Calculated properties

tetragonal Nb7Ti (space group I4/mmm, tetragonal), Hf(Nb) defect (site 1 of 3), site fraction 1/28 by r2SCAN => ΔE_sub 0.3 eV
trigonal SrSiVBiO8 (space group P3, trigonal) by PET-OMAD-S (machine-learned potential) (remark: doubtful: the cell is unstable against strain in DFT) => bulk modulus B 47 GPa